DFT results

We ran r²SCAN+rVV10 on the reaction NH3(g) + CH3* → NH2* + CH4(g) (exchange with a surface group; the molecule's H atom bonds to the surface group's C atom, and the rest of the molecule stays on the surface) at a surface Ga atom on otherwise clean GaN(10-10), with one Sc atom in the nearest like top site that isn't bonded to the site (a neighbouring N bears H, 1.32 nm² cell) (remark: not checked against measurements; the barrier may be largely the molecule's release from another site) and found that its activation barrier (from the adsorbed state) is 1.61 eV, its transition-state energy (relative to the separated reactants) is 0.00 eV and its reverse barrier (from the adsorbed products) is 1.54 eV.
When the reaction MoH2Cp2* + H* → MoH2(Cp)* + CpH* on Mo(111) is calculated with harmonic transition-state theory on optB88-vdW//rev-vdW-DF2 (remark: the same calculation in rev-vdW-DF2 missed its lab check on barriers; an adsorbate's ring lies on the surface, and has nearly left its metal; the saddle is only one stage's, and another may be higher; the barrier may be far too high, as the path may not begin at the reactant's lowest pose; DFT didn't follow the whole path), the log10 of the forward rate constant in s⁻¹ (200 °C, per site at unit coverages) is -7.0, the log10 of the forward rate constant in s⁻¹ (300 °C, per site at unit coverages) is -3.5 and the log10 of the forward rate constant in s⁻¹ (400 °C, per site at unit coverages) is -1.0.
We ran rev-vdW-DF2 on cyclo[CH2CHCHCH2CHCHCHCH]* on Al/Cu-terminated θ CuAl2 (101) (remark: the surface itself rearranges) and found that its zero-point energy change on adsorption is 0.01 eV, its net Bader charge on the adsorbate is -1.38 e, its work function change on adsorption (one adsorbate per 1.41 nm²) is -0.58 eV and its highest harmonic wavenumber of the adsorbate is 2997 cm-1.
When Au on Y's site in cubic Y2O3 in Ia-3 (on the 24d site with 6 O neighbours at a mean 2.28 Å) is calculated with r2SCAN, the Bader charge of the Au atom (defect charge -4) is -0.69 e.
We ran rev-vdW-DF2 on the dissociation of adsorbed IrCl3 into adsorbed IrCl2 and Cl on CO-precovered Ir(111) (7.8 CO per nm²) (simulation cell of 1.03 nm² in the surface plane) (remark: this method missed its lab check on clean surfaces' barriers; the layer rearranges into a higher form than its reference, and a lower one may exist) and found that its activation barrier from the adsorbed reactant is 0.50 eV, its energy of the transition state relative to the gas-phase reactant is -2.89 eV and its energy of the transition state less that on the clean surface, both relative to the gas is 1.44 eV.
When an In atom (bonded to 4 O; to 5 O without the defect; 2.41 Å from the defect) at interstitial H (charge +1; as a hydroxyl; nearest metals In at 2.4 Å, In at 2.4 Å, In at 3.0 Å, Ga at 3.1 Å and Ga at 3.1 Å) in amorphous InGaO_x (In/Ga = 2/1) is calculated with LAK on r²SCAN geometries (remark: such values missed their lab check, which had only other elements; a learned potential made the glass; the sign means little, as η is near 1), the quadrupole coupling C_Q of ¹¹⁵In is 292 MHz.
When the reaction Ru(EtCp)(dmpd)* → Ru(EtCp)* + dmpd* on Ru(0001) precovered with 7.5 NH per nm² (1.59 nm² cell, dmpd: 2,4-dimethylpentadienyl) is calculated with r²SCAN+rVV10//rev-vdW-DF2 (remark: the same calculation in rev-vdW-DF2 missed its lab check on clean surfaces' barriers; the layer has a lower arrangement that the search missed; DFT didn't follow the whole path; it binds differently on the clean surface; the clean surface's value is doubtful), the energy of the transition state less that on the clean surface, both relative to the gas is 1.77 eV.
When a Sb atom (in C6H18BiClSbSi2; bonded to 2 Si and Bi) of the adsorbed product of the step O-BiCl2* + Sb(SiMe3)3 → O-BiCl(Sb(SiMe3)2)* + SiMe3Cl (earlier: BiCl3 binds at O-H and loses Cl as HCl) on SiO2(101) (α-cristobalite, single SiOH: 4.9 nm⁻²) (areal coverage of 0.61 per square nanometer) is calculated with r²SCAN on r²SCAN+rVV10 geometries (remark: the product may have lower forms; less sure, as electrons probably drifted into a level that the hole pulls down), the Bader charge of Sb (with the core hole, counting its charge) is -0.68 e and the adsorbate's gain of Bader electrons with the core hole (which overstates the charge transfer) is 0.14.
When a C atom (bonded to 3 H and C; C-C 1.54 Å) of intact adsorbed ZnEt2 on fluorinated monoclinic HfO2(001), with 7.6 bridging F per nm² (coverage 0.95 per nm²) is calculated with HSE06 ΔSCF on r²SCAN+rVV10 geometries (remark: not checked against measurements; one of several forms of this termination; the surface is metastable, as it has a lower form), the core-level C 1s binding-energy shift (relative to C bonded to 3 H and C in gaseous ZnEt2) is -0.43 eV.
When an O atom (bonded to 3 In at 2.07 to 2.15 Å) in amorphous InGaZnO_x (In/Ga/Zn molar ratio 3/1/1) (quenched sample no. 6, free of defects) is calculated with LAK on r²SCAN geometries (remark: such values missed their lab check; a learned potential made the glass), the quadrupole coupling C_Q of ¹⁷O is 5.03 MHz.
We ran rev-vdW-DF2 on an ordered monolayer of the sulfonic acid C4H10O3S (R-SO3H → RSO3* + ½ H2, R = butyl) on clean Al(111) single-crystal surface (surface density 3.63 molecules per nm², 1 in each cell) (remark: not checked against measurements) and found that its work function of the uncoated surface is 4.25 eV.
When an N atom (bonded to 2 C and Sn, and to Ta of the surface; one of 2 alike) of intact adsorbed Sn(NMe2)4 on clean c-TaN(100) with a distorted structure (areal coverage of 0.65 per square nanometer) is calculated with r²SCAN ΔSCF on r²SCAN+rVV10 geometries (remark: not checked against measurements; the thin slab distorts; the surface is metastable, as it has a lower form; the slab is probably too thin, so it may be 0.4 eV off; at best metastable, as a reacted form is lower), the core-level N 1s binding-energy shift (relative to N bonded to 2 C and Sn in gaseous Sn(NMe2)4, after adding the adsorbate-free surface's work function) is -0.56 eV, the initial-state part of the N 1s shift (relative to N bonded to 2 C and Sn in gaseous Sn(NMe2)4, after adding the adsorbate-free surface's work function) is 1.61 eV and the final-state (screening) part of the N 1s shift (relative to N bonded to 2 C and Sn in gaseous Sn(NMe2)4, after adding the adsorbate-free surface's work function) is -2.17 eV.
We ran r2SCAN on diffusion of the pair of substitutional Ag and a vacancy on Ru sites along the Σ5 (310)[001] symmetric tilt grain boundary in CsCl-type RuAl (remark: not checked against measurements) and found that its segregation energy from the same defect in bulk RuAl (negative if bound) is -1.02 eV.
When an O atom (bonded to 2 Ga and 1 Zn; 2.79 Å from the defect) at an O vacancy with one H 2.1 Å away (charge -1; as H on metal; the missing O was bonded to 3 Ga; the metals nearest to the vacant site are Ga at 1.5 Å, Ga at 1.7 Å, Ga at 2.5 Å, Ga at 3.5 Å and Zn at 3.5 Å) in amorphous Ga-Zn oxide (Ga:Zn = 5:1) is calculated with r2SCAN (remark: such values missed their lab check; a learned potential made the glass; metals trap two of the electrons), the quadrupole coupling C_Q of ¹⁷O is -5.20 MHz and the field-gradient asymmetry η is 0.75.
We ran B3LYP-D4/C-PCM on the second intermediate in the aqueous oxidation of the Si-Ge bond of SiH(OH)2-GeH3 (a cluster model of SiGe) by H2O2 with HCl (3 further explicit waters, etchant at 1 mol/L, its parts already together, multistep oxidation; at this point: adduct) and found that its Si-Ge distance (bond to the leaving group) is 2.401 Å.
When substitutional Ni on the Ti site (NiTi) in rutile TiO2 (charge -2, spin 1, about D2h symmetry, nucleus: O with 2 Ti at 1.87 Å and 1 Ni at 2.04 Å, 2.04 Å from the atom with the most spin, mean of 2 alike) is calculated with r²SCAN on HSE06 geometries (remark: in a test radical the isotropic part was over 25% off the all-electron value), the isotropic ¹⁷O hyperfine coupling a is -22.8 MHz and the axial ¹⁷O hyperfine coupling b (A∥ = a + 2b) is -2.52 MHz.
When substitutional Bi on the La site (BiLa) in A-La2O3 (overall spin moment 1 μB when the defect charge is +1, 0 μB when it is 0) is calculated with DD-r²SCAN (remark: one charge is never the lowest (negative U); such values missed their lab check), the vertical emission energy if radiative (electron capture at charge +1) is 3.74 eV and the vertical photoionization energy (electron release from charge 0) is 5.58 eV.
We ran r2SCAN on substitutional Br on the N site (BrN) in ordered Sc0.125Al0.875N in Cm (ordered alloy, Wyckoff position 2a, coordinated by 4 Al at an average distance of 1.94 Å) and found that its unpaired electrons (charge +2) is 0.0 and its unpaired electrons (charge +1) is 1.
We ran HSE06 on an interstitial H atom near the interface of SiO2 with GaN(1-100) (0.9 Å into the amorphous SiO2 from interface 2, bonded to 1 O at charge +1, bonded to 1 Si at charge -1, Fermi level at the VBM of GaN, against H2 molecules) (remark: one site in one model; its depth differs with its charge; not checked against measurements) and found that its formation energy (charge -1) is 3.76 eV.
When the etch step CF4(g) → CF2 (on 1 W) + 2 F (each on 1 W) (CF4 breaking its C-F bond) on bare W(110) (1.13 nm² cell) is calculated with transition-state theory on r²SCAN+rVV10 (remark: not checked against measurements), the log10 of the rate of crossing the barrier in s⁻¹ (from the gas at 1 Torr, per free site, 25 °C) is -13.5, the log10 of the rate of crossing the barrier in s⁻¹ (from the gas at 1 Torr, per free site, 250 °C) is -6.1, the log10 of the rate of crossing the barrier in s⁻¹ (from the gas at 1 Torr, per free site, 600 °C) is -1.8, the log10 of the rate constant of crossing the barrier in s⁻¹ (from the adsorbed state, 25 °C) is -6.9 and the log10 of the rate constant of crossing the barrier in s⁻¹ (from the adsorbed state, 250 °C) is 1.7.
When a Ga atom (bonded to 5 O; to 6 O without the defect; 3.25 Å from the defect) at an O vacancy holding one H (charge -1; as H on metal; the missing O was bonded to 1 In, 2 Ga and 1 Zn; nearest metals Zn at 2.1 Å, In at 2.2 Å, Ga at 2.2 Å, Ga at 2.8 Å and Zn at 3.1 Å) in amorphous InGaZnO_x (In/Ga/Zn molar ratio 1/4/1) is calculated with r2SCAN (remark: not checked against measurements; a learned potential made the glass; it may ionize in a larger cell; metals trap two of the electrons, and in HSE06 such forms are almost never as stable as charge +1; without the cell's charged background, about 0.2 eV higher per unit of positive charge; with the core hole its sign may differ), the initial-state Ga 1s binding-energy shift (relative to its element's mean in the defect-free film) is -0.18 eV and the initial-state Ga 1s binding-energy shift (relative to the same atom without the defect) is -0.14 eV.
When Mg hopping between interstitial positions in HfC in Fm-3m is calculated with RPBE on r²SCAN geometries (remark: not checked against measurements), the migration barrier (in all three dimensions) is 1.49 eV and the solution energy at the highest saddle (against bulk Mg) is 9.20 eV.
When a single Zn adatom on Si(100)-(2×1), with one Cl on each dimer atom is calculated with transition-state theory on PBEsol with r²SCAN+rVV10's prefactor (remark: the same calculation in r2SCAN+rVV10 missed its lab check on barriers; it may desorb before it hops), the rate per path of hopping in the easiest direction (25 °C) is 41 s⁻¹, the rate per path of hopping in the easiest direction (100 °C) is 6300 s⁻¹, the rate per path of hopping in the easiest direction (250 °C) is 2e+06 s⁻¹ and the rate per path of hopping in the easiest direction (400 °C) is 4.7e+07 s⁻¹.
We ran r2SCAN on an In atom (with a share of the trapped electrons; neighbours O at 2.16, 2.20, 2.21 and 2.22 Å; nearest metal In at 2.88 Å; 1.73 Å from the defect) at an O vacancy (charge 0; the missing O was bonded to 3 In; nearest metals In at 1.6 Å, In at 1.7 Å, In at 2.0 Å and In at 3.8 Å) in amorphous In-Zn oxide (In:Zn = 5:1) (remark: such values missed their lab check, which had only other elements; a learned potential made the glass) and found that its quadrupole coupling C_Q of ¹¹⁵In is 186 MHz and its field-gradient asymmetry η is 0.45.